Calculated properties

According to r2SCAN+D3(BJ), HfZr3S3Se5 (space group Cm) (at 2 GPa) has a maximum distance from Zr to its first-shell neighbors of 2.682 Å and a volumetric change of -5.238 %.
At the DFT (r2SCAN) level, orthorhombic Hf$_5$ZrSn$_2$Ge (space group #38) (-2.4% strain applied along the [010] axis) shows a maximum distance from Zr to its first-shell neighbors of 3.394 Å and an average transverse strain of 0.779 %.